Calculated properties

According to HSEsol+SOC, ordered LaPtSb0.25P0.75 [Imm2, No. 44] (with the lattice vectors of La4Pt4SbAs3) has a calculated bandgap energy of 0.00 eV.
According to TM, AlY3N [Pm-3m, No. 221] (biaxial ε_∥ = -0.8%, (111) plane) has an average volume per atom of 21.2 Å^3/atom.
At the PET-OMat-S (machine-learned potential) level, MgAgAl4 [C2/m] (remark: without LO-TO splitting) shows a highest Γ-point phonon frequency of 299 cm^-1.
According to PBEsol, GaZn2AuSr [Imm2, No. 44] has a minimum optical phonon frequency ω_min at the Γ point (imaginary modes negative) of 59.46 cm^-1.
According to HSE06, Hf2FeLiO6 [R3, No. 146] has a D_calc of 7.524 g/cm3, an average nearest-neighbor distance ⟨d_NN⟩ of 2.021 Å and a lattice parameter a of 5.314 Å.
According to rVV10, CrCo2Ni2 [C2/m] (remark: doubtful) has an average DOS within approximately ±0.4 eV of the Fermi level of 1.382 states/eV per atom, a spin polarization P close to the Fermi level of -34.17 % and a largest on-site spin moment of 1.338 μ_B.
According to TPSS, TiWVC3 [P3m1] (-1% biaxial strain in the (10-10) plane) has an average DOS within approximately ±0.2 eV of the Fermi level of 0.467 states/eV per atom.
According to r2SCAN, CdBeGeS2O2 [C2, No. 5] has an average volume per atom of 15.9 Å^3/atom.